Calculated properties

## Cs2NaSbF6 [No. 225]
r²SCAN results
nuclear quadrupole coupling constant (NQCC) of ¹²¹Sb: 0.00 mm/s

## AlSbB2O6 [C2/c]
r²SCAN results
nuclear quadrupole coupling constant (NQCC) of ¹²¹Sb: 4.92 mm/s